First-principles data

GGA-PBEsol predicts that a (10-10)-oriented surface of intermetallic LaRu2NiGa4 (R-3m) (4.8 Å film) has an E_surf of 1.50 J m-2.